According to r2SCAN, N in an interstitial position in zircon (ZrSiO4) (remark: the spin is unsure; a lower state may be missing) has a no. of unpaired e⁻ (charge +5) of 0.0, a no. of unpaired e⁻ (charge +4) of 1, a no. of unpaired e⁻ (charge +3) of 0.0, a no. of unpaired e⁻ (charge +1) of 0.0, a no. of unpaired e⁻ (charge 0) of 1 and a no. of unpaired e⁻ (charge -1) of 0.0.

At the r2SCAN level, Rh on Ga's site in GaAl3P4 in P-43m (an ordered alloy) (remark: the spin is unsure) shows a no. of unpaired e⁻ (charge +2) of 0.0, a no. of unpaired e⁻ (charge +1) of 1, a no. of unpaired e⁻ (charge -1) of 3, a μ_Rh in the PAW sphere at defect charge state q = +1 of 0.39 μ_B and a μ_Rh in the PAW sphere at defect charge state q = -1 of 1.37 μ_B.

At the r2SCAN level, Mn in an interstitial position in cubic ordered Ga0.875Al0.125As in F-43m, #216 (an ordered alloy) (remark: a lower state may be missing) shows a no. of unpaired e⁻ (charge +2) of 5, a no. of unpaired e⁻ (charge +1) of 4, a μ_Mn in the PAW sphere at defect charge state q = +2 of 4.07 μ_B and a μ_Mn in the PAW sphere at defect charge state q = +1 of 3.74 μ_B.

At the r2SCAN level, Nb on La's site in rhombohedral LaAlO3 in R-3c (remark: the spin is unsure) shows a no. of unpaired e⁻ (charge +2) of 0.0, a no. of unpaired e⁻ (charge +1) of 1, a no. of unpaired e⁻ (charge 0) of 2, a no. of unpaired e⁻ (charge -1) of 1, a μ_Nb in the PAW sphere at defect charge state q = +1 of 0.75 μ_B and a μ_Nb in the PAW sphere at defect charge state q = 0 of 1.47 μ_B.

According to r2SCAN, Sb on Al's site in luzonite Ga3AlAs4 in P-43m (an ordered alloy) has a no. of unpaired e⁻ (charge +2) of 0.0, a no. of unpaired e⁻ (charge +1) of 1, a no. of unpaired e⁻ (charge 0) of 0.0 and a μ_Sb in the PAW sphere at defect charge state q = +1 of 0.08 μ_B.